Calculated properties

## IrAgSi2 (Pmn21), (100) surface, 7.1 Å film
DFT-PBEsol results
⟨d_NN⟩: 2.377 angstrom
geometric slab thickness excluding atomic radii: 5.708 angstrom
min. internuclear distance: 2.298 angstrom